Calculated properties

formula	symmetry	functional	energy width ΔE of the hyperbolic window [eV]
Ag4Sn	I4/m	r2SCAN	0.00